Simulation summary

- H/Re(0001) (single adatom): r2SCAN+rVV10 d(ad–Re), shortest, most stable site 1.94 Å, vertical adatom height in the most favourable adsorption site, referenced to the clean surface's outermost atom 1.07 Å, Bader charge in the ground-state adsorption site -0.39 e, abs(μ_spin) on the adatom (Hirshfeld, lowest site) 0.00 Bohr magnetons, E_hcp − E_fcc -0.024 eV